DFT results

With optB86b-vdW on r2SCAN geometries, we obtain for dissolved Zn in NbC [Fm-3m] (rich limits set by the pure elements or spontaneous vacancies, ignoring other compounds) (remark: not checked against measurements; this route is in doubt) an equilibrium activation energy for diffusion by the interstitial mechanism, relative to its most stable site (Nb-rich limit) of 6.41 eV and an equilibrium activation energy for diffusion by the interstitial mechanism, relative to its most stable site (C-rich limit) of 6.54 eV.
With PBEsol on r2SCAN geometries, we obtain for Li impurity in Ni3Si [Pm-3m] (rich limits set by the pure elements or spontaneous vacancies, ignoring other compounds) (remark: not checked against measurements) an equilibrium activation energy for diffusion by the interstitial mechanism, relative to its most stable site (Ni-rich limit) of 3.75 eV and an equilibrium activation energy for diffusion by the interstitial mechanism, relative to its most stable site (Si-rich limit) of 4.27 eV.
With RPBE on r2SCAN geometries, we obtain for dissolved Rh in ZrC [Fm-3m] (rich limits set by the pure elements or spontaneous vacancies, ignoring other compounds) (remark: not checked against measurements) an equilibrium activation energy for diffusion by the interstitial mechanism, relative to its most stable site (Zr-rich limit) of 4.21 eV and an equilibrium activation energy for diffusion by the interstitial mechanism, relative to its most stable site (C-rich limit) of 5.07 eV.
Calculations on Ge impurity in IrSi [Pnma] (rich limits set by the pure elements or spontaneous vacancies, ignoring other compounds) with DFT (r2SCAN) (remark: not checked against measurements; a lower, disordered structure isn't counted; this route is in doubt) yield an equilibrium activation energy for diffusion by the interstitial mechanism, relative to its most stable site (Ir-rich limit) of 4.15 eV and an equilibrium activation energy for diffusion by the interstitial mechanism, relative to its most stable site (Si-rich limit) of 2.76 eV.
With optB86b-vdW on r2SCAN geometries, we obtain for dissolved Cd in TaN [P-62m] (rich limits set by the pure elements or spontaneous vacancies, ignoring other compounds) (remark: not checked against measurements; may not be converged with the cell's size; this route is in doubt) an equilibrium activation energy for diffusion by the interstitial mechanism, relative to its most stable site (Ta-rich limit) of 9.57 eV and an equilibrium activation energy for diffusion by the interstitial mechanism, relative to its most stable site (N-rich limit) of 12.25 eV.
Calculations on Sb impurity in RuSi [Pm-3m] (rich limits set by the pure elements or spontaneous vacancies, ignoring other compounds) with optB86b-vdW on r2SCAN geometries (remark: not checked against measurements) yield an equilibrium activation energy for diffusion by the interstitial mechanism, relative to its most stable site (Ru-rich limit) of 8.62 eV and an equilibrium activation energy for diffusion by the interstitial mechanism, relative to its most stable site (Si-rich limit) of 8.02 eV.
Calculations on dissolved Ga in TaC [Fm-3m] (rich limits set by the pure elements or spontaneous vacancies, ignoring other compounds) with PBEsol on r2SCAN geometries (remark: not checked against measurements) yield an equilibrium activation energy for diffusion by the interstitial mechanism, relative to its most stable site (Ta-rich limit) of 8.56 eV and an equilibrium activation energy for diffusion by the interstitial mechanism, relative to its most stable site (C-rich limit) of 8.99 eV.
Calculations on Nb impurity in Mo3Si [Pm-3n] (rich limits set by the pure elements or spontaneous vacancies, ignoring other compounds) with optB86b-vdW on r2SCAN geometries (remark: not checked against measurements) yield an equilibrium activation energy for diffusion by the interstitial mechanism, relative to its most stable site (Mo-rich limit) of 8.89 eV and an equilibrium activation energy for diffusion by the interstitial mechanism, relative to its most stable site (Si-rich limit) of 9.29 eV.
With optB86b-vdW on r2SCAN geometries, we obtain for Cr impurity in HfC [Fm-3m] (rich limits set by the pure elements or spontaneous vacancies, ignoring other compounds) (remark: not checked against measurements) an equilibrium activation energy for diffusion by the interstitial mechanism, relative to its most stable site (Hf-rich limit) of 5.43 eV and an equilibrium activation energy for diffusion by the interstitial mechanism, relative to its most stable site (C-rich limit) of 6.85 eV.
Calculations on Ir impurity in Nb4N3 [I4/mmm] (rich limits set by the pure elements or spontaneous vacancies, ignoring other compounds) with DFT (r2SCAN) (remark: not checked against measurements) yield an equilibrium activation energy for diffusion by the interstitial mechanism, relative to its most stable site (Nb-rich limit) of 4.90 eV and an equilibrium activation energy for diffusion by the interstitial mechanism, relative to its most stable site (N-rich limit) of 6.53 eV.
With PBEsol on r2SCAN geometries, we obtain for dissolved Fe in TiB2 [P6/mmm] (rich limits set by the pure elements or spontaneous vacancies, ignoring other compounds) (remark: not checked against measurements; may not be converged with the cell's size; this route is in doubt) an equilibrium activation energy for diffusion by the interstitial mechanism, relative to its most stable site (Ti-rich limit) of 4.50 eV and an equilibrium activation energy for diffusion by the interstitial mechanism, relative to its most stable site (B-rich limit) of 7.28 eV.
With optB86b-vdW on r2SCAN geometries, we obtain for Au impurity in Ta2C [P-3m1] (rich limits set by the pure elements or spontaneous vacancies, ignoring other compounds) (remark: not checked against measurements) an equilibrium activation energy for diffusion by the interstitial mechanism, relative to its most stable site (Ta-rich limit) of 6.68 eV and an equilibrium activation energy for diffusion by the interstitial mechanism, relative to its most stable site (C-rich limit) of 7.67 eV.